Simulation summary

Formula & System & Method & Remark & Core-level Ru 3d5/2 binding-energy shift (relative to the substrate's own line) [eV] & Initial-state part of the Ru 3d5/2 shift (relative to the substrate's own line) [eV] & Final-state (screening) part of the Ru 3d5/2 shift (relative to the substrate's own line) [eV] \\
\hline
bare RuAl(110) & surface Ru atom (bonded to 6 Al and 4 Ru, and to C of the adsorbate; 0.1 Å above the adsorbate-free surface's top heavy atom) beside reacted GaMe3 (split into CH3Ga (on Ru), CH3 (on Ru) and CH3 (on Al and Ru)), coverage 1.00 per nm² & r2SCAN ΔSCF on r2SCAN+rVV10 geometries & its lab check passed, but had no case like this; other products may be lower & 0.13 & 0.22 & -0.09 \\